First-principles data

[DFT (PBE)] AlGaInAs3 [Imm2], (010) surface plane, 4.2 Å slab: ionization energy = 5.2 eV